## AgAuBr2Cl2 [P-1], (001)-plane biaxial strain: -4.5%, cell clamped out of plane
PET-MAD-S 1.6+D3(BJ) (machine-learned potential) results
E_strained − E_unstrained: 15.42 meV atom⁻¹
average in-plane normal stress (+ tensile, − compressive): -2.435 GPa

## Rb2NaP [P6_3/mmc], biaxially strained by +1.5% in the (0001) plane
DFT (r2SCAN) results
wavenumber of the lowest-lying optical phonon at the Brillouin zone centre (negative if imaginary): 52.15 cm-1